Calculated properties

| compound | system | functional | remark | result |
|---|---|---|---|---|
| Ir(111), with a quarter layer of O in fcc hollows (2×2) | S atom (bonded to 2 O, and to O of the surface) of intact adsorbed SO2, coverage 0.98 per nm² | r2SCAN+rVV10 | a bond of the surface opens | S–O bond length 1.54 Å; adsorbate–surface S–O bond length 1.54 Å; height relative to the topmost heavy atom of the surface before adsorption 1.4 Å |
| gas-phase reaction BiMe3 + H2O → BiMe2(OH) + CH4 | - | ωB97M-V//PBE0-D3(BJ) | not checked against measurements; the barrier from the reactants' complex may be much higher | one-step activation enthalpy at 298 K relative to the separated reactants 152.7 kJ/mol; ΔG^‡ at 298 K, 1 bar for one step, referenced to isolated reactants 195 kJ/mol; ΔG^‡ at 500 K, 1 bar for one step, referenced to isolated reactants 223 kJ/mol; ΔG^‡ at 700 K, 1 bar for one step, referenced to isolated reactants 251 kJ/mol |
| Mo((CH3)3CN) adsorbed on Mo(110) precovered with 10.7 O per nm² | 1.12 nm² cell | rev-vdW-DF2 | this method missed its lab check on clean surfaces; the layer rearranges into a higher form than its reference, and a lower one may exist; a bond is so stretched that an adsorbate may be little more than its pieces; a ligand is bound by another atom than usual; the layer has a lower arrangement that the search missed | adsorption energy difference from the bare surface (positive if weaker) 1.11 eV |
| unsupported (100) nanosheet comprising 6 cationic layers of m-Hf0.5Zr0.5O2 (P21/c) | alternating Hf and Zr planes, bare surfaces | HSE06 on r2SCAN+rVV10 geometries | this method missed its lab check; the k-mesh can miss a band edge | ionization energy from the bulk VBM averaged over both surfaces 8.57 eV |